Simulation summary

[PBEsol] TiPt2Ga (space group Pmmn), neutral vacancy on the Ga sublattice, 32 atoms/cell: density of states within about 0.4 eV of the Fermi level = 0.534 states/eV per atom
[rMS-RPBEl] Ag6SnSb (space group P4/mmm), Pb at the Sn position, 1 in every 4 substituted (remark: doubtful): density of states within about 0.4 eV of the Fermi level = 0.275 states/eV per atom
[HISS] Zr10Mo10B2C13 (space group P1), dopants on mutually distant sites: density of states within about 0.4 eV of the Fermi level = 0.353 states/eV per atom
[r²SCAN-L] Hf3Zr3C2P2 (space group Cm): density of states within about 0.4 eV of the Fermi level = 0.405 states/eV per atom
[r²SCAN+D3(BJ)] Sc6AsS5 (space group C2/m): density of states within about 0.4 eV of the Fermi level = 0.483 states/eV per atom
[EV93] AuCu4 (space group C2/m), neutral vacancy on the Cu sublattice, 30 atoms/cell: density of states within about 0.4 eV of the Fermi level = 0.295 states/eV per atom
[r²SCAN] Sc14Hf14Ir19Pd2 (space group P1), pair in the close arrangement: density of states within about 0.4 eV of the Fermi level = 0.362 states/eV per atom
[GAM] YPtGa4 (space group Cmcm): density of states within about 0.4 eV of the Fermi level = 0.281 states/eV per atom
[HSE06] Mo3N2 (space group R-3m): density of states within about 0.4 eV of the Fermi level = 0.384 states/eV per atom
[HSE03] SrRu2GeAs (space group I4mm), neutral vacancy on the Sr sublattice, 25 atoms/cell: density of states within about 0.4 eV of the Fermi level = 0.438 states/eV per atom
[HSE06] CaLa3Pt2 (space group Pmc21): density of states within about 0.4 eV of the Fermi level = 0.738 states/eV per atom
[HISS] V3Cr (space group P4/mmm), Mn at the Cr position, 1 in every 8 substituted: density of states within about 0.4 eV of the Fermi level = 0.813 states/eV per atom
[PBEsol+SOC] B11 TiAu (space group P4/nmm), Zr substituting for Au, 25% Zr: density of states within about 0.4 eV of the Fermi level = 1.111 states/eV per atom
[BLYP] BaPdSbO6 (space group P312): density of states within about 0.4 eV of the Fermi level = 0.637 states/eV per atom
[SOGGA] cobalt(II) selenide (space group R3m), Bi at the Se position, 1 in every 15 substituted: density of states within about 0.4 eV of the Fermi level = 0.880 states/eV per atom
[r²SCAN] Rh2CuGe (space group Fm-3m), Ir at the Rh position, 1 in every 16 substituted: density of states within about 0.4 eV of the Fermi level = 0.403 states/eV per atom
[r²SCAN] Ti4Ga2AlGe5 (space group C2), Zr substituting for Ti (12-fold site), 1 in 16: density of states within about 0.4 eV of the Fermi level = 0.419 states/eV per atom
[BEEF-vdW] Mn3Ga2Al (space group P2/m): density of states within about 0.4 eV of the Fermi level = 0.549 states/eV per atom, spin polarisation near the Fermi level = -33.38 %, largest spin moment on one atom = 2.596 μB
[PBEsol] Pd4CuAl3 (space group P4/mmm), neutral Al vacancy (14-fold site), 32-atom cell: density of states within about 0.4 eV of the Fermi level = 0.357 states/eV per atom
[r²SCAN] TaCo3 (space group I4/mmm): density of states within about 0.4 eV of the Fermi level = 1.058 states/eV per atom
[r²SCAN] ZrTiW2Si8 (space group C222), neutral Ti-on-Si antisite (next to 5 Si, 1 Ti, 3 W and 1 Zr), 24 atoms/cell: density of states within about 0.4 eV of the Fermi level = 0.321 states/eV per atom
[LDA] ordered Ga0.5Al0.5As (space group Cm), neutral As-on-Ga antisite, 40 atoms/cell: density of states within about 0.4 eV of the Fermi level = 0.377 states/eV per atom
[r²SCAN] IrIn6 (space group P4/mmm), Cd at the In position (site 1 of 3), 1 in every 24 substituted: density of states within about 0.4 eV of the Fermi level = 0.411 states/eV per atom
[r²SCAN+SOC] TaW4Ir5 (space group P4/mmm), neutral vacancy on the Ta sublattice, 40 atoms/cell: density of states within about 0.4 eV of the Fermi level = 0.551 states/eV per atom
[OFR2] Sc3Te4 (space group Pbam), Br at the Te position (4-fold site), 1 in every 16 substituted: density of states within about 0.4 eV of the Fermi level = 0.477 states/eV per atom
[PBEsol] Mo3Al8 (space group C2/m), Si at the Al position (site 2 of 4), 1 in every 24 substituted: density of states within about 0.4 eV of the Fermi level = 0.226 states/eV per atom
[GFN1-xTB (tight binding)] NbMoS2Se2 (space group P-6m2), neutral Se vacancy, 24-atom cell (remark: doubtful: it relaxed to a cell whose proportions differ from the given one's by over 8%): density of states within about 0.4 eV of the Fermi level = 0.610 states/eV per atom
[PBEsol] Ti5WRu4 (space group P4/mmm), neutral vacancy on the W sublattice, 40 atoms/cell: density of states within about 0.4 eV of the Fermi level = 0.493 states/eV per atom
[MS1] LaPt6Sb (space group P4/mmm): density of states within about 0.4 eV of the Fermi level = 0.453 states/eV per atom
[LDA] In4Ga2N3As3 (space group P3m1), Cd substituting for In (site 4 of 4), 1 in 16: density of states within about 0.4 eV of the Fermi level = 0.153 states/eV per atom
[PBEsol] CaZn4Si3 (space group P4/mmm), As at the Si position (5-fold site), 8.33% As substitution: density of states within about 0.4 eV of the Fermi level = 0.205 states/eV per atom
[HSE06] SrMgPdAg (space group R3m), Ni at the Pd position, 1 in every 8 substituted: density of states within about 0.4 eV of the Fermi level = 0.340 states/eV per atom